orthorhombic CuAsTeSe in Pnma, no. 62, temperature: 300; derived from AMSET without the carriers' screening of phonons (r²SCAN's bands fitted to HSE06's, with spin-orbit coupling), and from the phonons' Boltzmann equation (r²SCAN+rVV10); peak figure of merit with holes at 600 K for the lattice scaled from 300 K 1.01
NbV3O8 in Cm; r²SCAN+U; energy of formation -2.62 eV per atom
tetragonal KAcS2 in P4/mmm, no. 123; r²SCAN+rVV10; volume 26.6 Å³ per atom
monoclinic Sr3AuSi3 in C2/m, no. 12; revTPSS; net moment 0.00 μB per atom
hexagonal V4SiC3 in P6_3/mmc, no. 194, (20-23) surface; DFT (r2SCAN); surface energy 2.15 J/m²
monoclinic NaW3Te3 in C2/m, no. 12; r²SCAN+rVV10, from the Fermi surface; mean plasma frequency 1.75 eV
SrNiO3 in C2/c, (10-1) surface, no spin; r²SCAN+rVV10; surface energy 1.15 J/m²
rhombohedral Cu4S5 in R3m, no. 160; r²SCAN+rVV10, from the Fermi surface; mean plasma frequency 3.45 eV